| crystal | symmetry | case | functional | result |
|---|---|---|---|---|
| Rb3VOSe3 | Pnma | (001) surface, slab: large | the study of adsorption in HSE06+D4 (starting from r2SCAN+rVV10's structures) | adsorption energy of H by HSE06+D4 -0.12 eV |
| Th2RhP | Cmcm | - | r²SCAN | volume 24.4 Å³ per atom |